Simulation summary

Q: What does PBEsol give for Br3 Cl3 Ge1 Na1 Sc1 [P1]?
A: The volume is 27.4 Å³/atom.

Q: What does PBEsol give for chalcopyrite MgSiAs2 [I-42d] (+5.4% shear strain between [001] and [100]) (remark: doubtful)?
A: The mean electronic relative permittivity is 10.40 and the long-wavelength refractive index (mean over directions) is 3.225.

Q: What does PBEsol give for Al1 As2 Ga2 P1 [P3m1] (at 2 GPa)?
A: The change in volume is -2.455 %.

Task: estimate the PET-OMat-S (machine-learned potential) result for Hg1 Se1 Sn1 Te1 [P3m1].
Answer: bulk modulus 26 GPa